Computed values

Aurivillius-phase strontium bismuth tantalate (space group Cmc2_1), substitutional Cd on the Ta site (Cd_Ta)
functional: r2SCAN
remark: this charge state isn't settled
Bader charge of the Cd atom in charge state +3: 1.38 e